With DFT-r2SCAN, we obtain for Cd_Zn at the Zn core of the 30° Shockley partial dislocation in cubic ZnTe (zinc telluride) in No. 216 (Burgers vector 1/6⟨112⟩, line along ⟨110⟩, glide plane (111), core structure: glide set, unreconstructed, one defect per 17.3 Å of line) a distance from Cd to its nearest atom (at the core, charge 0) of 2.80 Å, a Löwdin charge of Cd (at the core, charge 0) of 1.18 e, a distance of its best site from the core's centre (charge 0) of 4.2 Å and an excess Voronoi volume of its best site in the clean core (charge 0) of 4.2 %.